Simulation summary

Mg2PbGeO4 (No. 8); r2SCAN; mean distance from the Pb site to its 5 nearest neighbours 2.355 Å
Y4SiSe3 (I4/mmm); HSE06; calculated band gap 0.0 eV
Co2Pt5Ni3 (No. 12); optB88-vdW; magnetic moment 0.8 μB per atom
Hf3Zr3AgSb2 (No. 189); vdW-DF-C09; calculated band gap 0.0 eV
ordered Cd0.5Hg0.5S (No. 160), +1.5% biaxial strain in the (10-10) plane, other dimensions held; PBEsol; energy relative to the unstrained cell 4.609 meV/atom; mean in-plane stress, positive in tension 1.906 GPa
ordered SrRhGe0.5Si0.5 (No. 99), -2% biaxial strain in the (001) plane; r2SCAN; lattice constant a 4.027 Å; lattice constant c 9.152 Å; density 5.391 g/cm³; mean distance to the nearest neighbour 2.654 Å; shortest distance from Rh to its first shell of neighbours 2.347 Å; longest distance from Rh to its first shell of neighbours 2.447 Å
SrB2PtO6 (No. 148), -3.6% biaxial strain in the (0001) plane, other dimensions held; r2SCAN (remark: doubtful: two programs disagree under PBEsol); energy relative to the unstrained cell 37.30 meV/atom
W2B3 (No. 44); PBEsol; density of states within about 0.2 eV of the Fermi level 0.260 states/eV per atom
monoclinic Pt3Si, +1.5% biaxial strain in the (001) plane; PBEsol; calculated band gap 0.0 eV
CdClI (No. 11); r2SCAN-L (remark: doubtful: it includes the strain energy of another functional's geometry); formation energy -1.1 eV per atom
C10H4Bi2S2 (No. 14), -1% biaxial strain in the (001) plane; r2SCAN+D3(BJ); lattice constant a 3.494 Å; lattice constant b 8.876 Å; lattice constant c 16.33 Å; density 4.003 g/cm³; mean distance to the nearest neighbour 1.382 Å; shortest distance from S to its first shell of neighbours 1.706 Å
Sc3CoPb3Ge2 (No. 189); PET-OMat-S (machine-learned potential); volume 22 Å³ per atom
Na2H4GaO4Cl (No. 129); PBEsol; electron effective mass 0.44 electron masses
Mg4RuCu3 (No. 123); r2SCAN-L; volume 15 Å³ per atom
CuSiBiS (No. 160); vdW-DF2; volume 26 Å³ per atom
Sr2LuFeO6 (No. 225); HSE06 (remark: not the ground state); magnetic moment 0.3 μB per atom